First-principles data

Within transition-state theory on PBE0-D3(BJ) on r2SCAN+rVV10 geometries, one H2O molecule in methyl-terminated OSG (SiCOH) with Me/Si ≈ 0.67 (Si27C18O45H54 cell) (remark: not checked against measurements; the glass is a bond-switching model; uncertain by an order of magnitude or more; a real film may be far more permeable; in some cells a lower path may be missing, or the top is approximate, as no saddle converged) is found to have a dilute-gas permeability at 200 °C (log10 of the value in mol/(m s Pa), median of 5 cells) of -14.4 and a dilute-gas permeability at 400 °C (log10 of the value in mol/(m s Pa), median of 5 cells) of -14.2.
Within r2SCAN+rVV10, a surface Mo atom (bonded to 10 Mo, and to Mo and Cl of the adsorbate; level with the adsorbate-free surface's top heavy atom) beside intact adsorbed MoO2Cl2 on bare Mo(110) (coverage 0.89 per nm²) (remark: partly dissociated, with a bond stretched by over 18%; at best metastable, as a reacted form is lower) is found to have a length of the shortest molybdenum–molybdenum bond of 2.63 Å, a longest Mo-Mo bond distance of 3.13 Å, a length of the Mo–Mo bond to the adsorbate of 2.39 Å and a Mo–Cl bond length to the adsorbate of 2.59 Å.
Within DLPNO-CCSD(T)/CBS//B3LYP-D4 plus ωB97M-V/SMD solvation, the aqueous cleavage of the Si-C bond of Si(OH)3-CH2Cl (a cluster model of a low-k film, as made or after a plasma) by acid hydrolysis with H3O⁺ (3 further explicit waters, etchant at 1 mol/L, direct path with no adduct) (remark: this method missed its lab check; probably too high, as the hydronium must stay beside the bond) is found to have a Gibbs free energy of the reactant complex relative to the separated reactants at 25 °C of 31.4 kJ mol⁻¹, a Gibbs energy of the transition state relative to the separated reactants (Si-O forms, Si-C breaks and 2 H transfers, 25 °C) of 206.8 kJ/mol and a ΔG_PC relative to isolated reactants (T = 25 °C) of -49.9 kJ mol⁻¹.
Within rev-vdW-DF2, I in place of one Ru atom 2.3 Å below the stepped Ru(10-15) surface (remark: this method missed its lab check on pure metals; metastable, as a structure with a displaced host atom lies over 1 eV lower) is found to have an E_f(I_Ru) vs. HI(g) − 0.5 H2(g) and solid Ru of 3.28 eV and an energy of segregation from the corresponding site 3.9 Å deep to this site (negative if favorable) of -0.21 eV.
Within optB88-vdW//rev-vdW-DF2, the surface reaction SiCl2I2* → SiClI2* + Cl* on the Ni-terminated δ-Ni2Si(100) surface (axes b < a < c) (remark: the same calculation in rev-vdW-DF2 missed its lab check; the saddle is mainly another motion than the bond's breaking) is found to have an energy barrier for the surface reaction from the adsorbed initial state of 0.30 eV and a TS energy vs. gas-phase reactant of -1.43 eV.
Within DFT (r2SCAN), an O atom (bonded to 2 Ga and 1 Zn; 3.88 Å from the defect) at interstitial H (charge -1; as a hydroxyl; nearest metals In at 2.4 Å, Zn at 2.5 Å, Ga at 2.6 Å, Zn at 2.9 Å and In at 3.0 Å) in amorphous InGaZnO4 (remark: such values missed their lab check; a learned potential made the glass; the structure isn't a minimum in HSE06; it may ionize in a larger cell; metals trap two of the electrons, and in HSE06 such forms are almost never as stable as charge +1) is found to have a ¹⁷O C_Q of 5.32 MHz and an asymmetry parameter of the nuclear quadrupole interaction of 0.61.
A free-standing (100) slab, 0.77 nm thick, of nickel monosilicide (NiSi) in No. 62 (12 atomic layers, both faces Si-terminated and cut 0.87 Å above the next Ni layer, 300 K, current along [010]) was studied in DFT (r2SCAN) (remark: not checked against measurements), where its ballistic Landauer conductance per width equals 6.48 G₀/nm, its area-normalized ballistic conductance equals 0.654 ×10¹⁵ S/m², its ballistic conductance per area normalized to the bulk value equals 1.15 and its electrical conductivity normalized to the bulk value for the same constant relaxation time equals 0.781.
the aqueous oxidation of the Si-H bond of SiH2(SiH3)-H (a cluster model of silicon) by HO2⁻ (3 further explicit waters, etchant at 1 mol/L, multistep oxidation) was studied in ωB97M-V/SMD//B3LYP-D4 (remark: this method missed its lab check), where its Gibbs free energy of the reactant complex relative to the separated reactants at 25 °C equals 25.6 kJ mol⁻¹, its first transition-state free energy referenced to the reactants at infinite separation (silicon–oxygen bond formation, 25 °C) equals 29.3 kJ mol⁻¹, its free energy ΔG of the reaction intermediate referenced to infinitely separated reactants (adduct, 25 °C) equals 20.0 kJ mol⁻¹, its TS2 free energy relative to the sum of the isolated reactants (H-O forms as Si-H and O-O break with H transfer, T = 25 °C) equals 84.6 kJ mol⁻¹ and its ΔG_PC relative to isolated reactants (T = 25 °C) equals -415.6 kJ mol⁻¹.
The Sb(P) defect in zincblende aluminum phosphide (neutral, 1e20 defects/cm³) was studied in r2SCAN + T-matrix and Boltzmann transport (remark: this method missed its lab check), where its ⟨τ_ph-def⁻¹⟩ at 1 THz (IFC perturbation only) equals 0.011 ns⁻¹, its ⟨τ_ph-def⁻¹⟩ at 1.5 THz (IFC perturbation only) equals 0.070 ns⁻¹, its ⟨τ_ph-def⁻¹⟩ at 2 THz (IFC perturbation only) equals 0.31 ns⁻¹, its ⟨τ_ph-def⁻¹⟩ at 3 THz (IFC perturbation only) equals 4.0 ns⁻¹, its ⟨τ_ph-def⁻¹⟩ at 4 THz (IFC perturbation only) equals 30 ns⁻¹ and its ⟨τ_ph-def⁻¹⟩ at 6 THz (IFC perturbation only) equals 29 ns⁻¹.
the reactant complex of the gas-phase oxidative addition Ru(chd)(CO)2 + HCl → RuH(chd)Cl(CO)2 (singlet; chd: 1,3-cyclohexadiene) was studied in PBE0-D3(BJ)//ωB97X-D3(BJ) (remark: not checked against measurements), where its relative enthalpy at 298 K (vs. separated reactants) equals -38.8 kJ mol⁻¹.
a rutile-type TiO2–SiO2 superlattice with (110) interfaces (2 and 1 cation planes in turn, stress-free, space group Cmcm) was studied in r2SCAN+rVV10 (remark: not checked against measurements; functionals give different space groups; one mode may be slightly unstable), where its fractional contribution of oxygen to the valence band edge equals 0.97, its normalised weight w_Ti at the conduction band edge equals 0.94 and its normalised weight w_O at the conduction band edge equals 0.05.
the gas-phase dissociation SO2F⁻ → SO2 + F⁻ was studied in ωB97M-V//ωB97X-D3(BJ) (remark: not checked against measurements), where its dissociation energy at 0 K equals 2.34 eV.